DFT results

compound & space group & functional & remark & formation energy per atom [eV/atom] \\
\hline
Nb$_{4}$CN$_{3}$ & P$\bar{3}$m1 & HSE & doubtful: it includes the strain energy of another functional's geometry & -1.11 \\